PtZrMoSe6 (P3m1) was studied in HSE06, where its density of states within about 0.2 eV of the Fermi level equals 0.130 states/eV per atom.

Within GGA-PBEsol, ordered CdSe0.5Te0.5 (P4/nmm) is found to have a density of states within about 0.2 eV of the Fermi level of 0.323 states/eV per atom.

Within LDA, V5RhIn2 (P-4m2) ([100]–[001] shear strain: +4.5%) is found to have a density of states within about 0.2 eV of the Fermi level of 0.832 states/eV per atom.

VGaS2 (R-3m) was studied in mBEEF, where its density of states within about 0.2 eV of the Fermi level equals 0.522 states/eV per atom and its mean Fermi velocity equals 4.462 10⁵ m/s.

TiWPt2Al4 (Pmm2) was studied in optB88-vdW, where its density of states within about 0.2 eV of the Fermi level equals 0.513 states/eV per atom.

Within GGA-PBEsol, Ir5Ni (Cmmm) is found to have a density of states within about 0.2 eV of the Fermi level of 1.248 states/eV per atom.

Within GGA-PBEsol, Pt7In3 (C2/m) (under uniaxial strain of +0.8% in the [010] direction) is found to have a density of states within about 0.2 eV of the Fermi level of 0.562 states/eV per atom, an energy relative to the unstrained cell of 0.439 meV/atom and a uniaxial stress, positive in tension of 1.040 GPa.

Within r²SCAN, NbPd2 (Immm) is found to have a density of states within about 0.2 eV of the Fermi level of 0.596 states/eV per atom and a mean Fermi velocity of 5.670 10⁵ m/s.

Within GGA-PBEsol, PbSiGe2 (Pmm2) (+0.75% biaxial strain in the (001) plane) is found to have a density of states within about 0.2 eV of the Fermi level of 0.125 states/eV per atom, an energy relative to the unstrained cell of 0.837 meV/atom and a mean in-plane stress, positive in tension of 0.658 GPa.

Cr6GaGe (Pm-3) (ε_biax = -1.2% in the (001) plane) was studied in GGA-PBEsol, where its density of states within about 0.2 eV of the Fermi level equals 0.740 states/eV per atom, its energy relative to the unstrained cell equals 6.229 meV/atom and its mean in-plane stress, positive in tension equals -6.595 GPa.

Sc3SiCP2N (Pm) was studied in GGA-PBEsol, where its density of states within about 0.2 eV of the Fermi level equals 0.059 states/eV per atom.

L21 MnCo2Si was studied in WC, where its density of states within about 0.2 eV of the Fermi level equals 0.305 states/eV per atom, its mean Fermi velocity equals 5.076 10⁵ m/s, its spin polarisation near the Fermi level equals 98.78 % and its largest spin moment on one atom equals 2.858 μB. Experiment gives MnCo2Si (Fm-3m) an ordered moment of 3.57 μB (Heusler, for Mn).

CaMgAl4 (F-43m) was studied in LDA, where its density of states within about 0.2 eV of the Fermi level equals 0.440 states/eV per atom.

Pb2CoSbO6 (Fm-3m) was studied in GGA-PBEsol, where its density of states within about 0.2 eV of the Fermi level equals 0.634 states/eV per atom, its spin polarisation near the Fermi level equals -66.72 % and its largest spin moment on one atom equals 2.565 μB.

FeTi2Si2 (C2/m) (ε_biax = -1% in the (001) plane) was studied in GGA-PBEsol, where its density of states within about 0.2 eV of the Fermi level equals 0.542 states/eV per atom, its energy relative to the unstrained cell equals 3.695 meV/atom and its mean in-plane stress, positive in tension equals -3.795 GPa.

Within PBEsol+SOC, MoCo2Al (Fm-3m) is found to have a density of states within about 0.2 eV of the Fermi level of 1.205 states/eV per atom, a largest spin moment on one atom of 1.044 μB and a largest orbital moment on one atom, in size of 0.039 μB.

Within GGA-PBEsol, Fe3Pt5CoNi (Pm) is found to have a density of states within about 0.2 eV of the Fermi level of 0.885 states/eV per atom, a spin polarisation near the Fermi level of -50.36 % and a largest spin moment on one atom of 2.942 μB.

NbW4Cr5 (P4/mmm) was studied in WC, where its density of states within about 0.2 eV of the Fermi level equals 0.677 states/eV per atom.

Y2TaNbSn2 (P-4m2) was studied in HSE03, where its density of states within about 0.2 eV of the Fermi level equals 0.865 states/eV per atom.

Within AM05, ZrNiGe4 (P4/mmm) is found to have a density of states within about 0.2 eV of the Fermi level of 0.448 states/eV per atom.

Co2Al2Cu3 (I4mm) was studied in HSE06, where its density of states within about 0.2 eV of the Fermi level equals 0.239 states/eV per atom, its spin polarisation near the Fermi level equals -5.72 % and its largest spin moment on one atom equals 1.931 μB.

copper(II) sulfide (CuS) (C2/m) was studied in OFR2, where its density of states within about 0.2 eV of the Fermi level equals 0.371 states/eV per atom and its mean Fermi velocity equals 4.783 10⁵ m/s.

Within rSCAN, Hf4ZnGaN2 (P-6m2) is found to have a density of states within about 0.2 eV of the Fermi level of 0.293 states/eV per atom.

Pd4In (Imma) was studied in r²SCAN, where its density of states within about 0.2 eV of the Fermi level equals 0.651 states/eV per atom.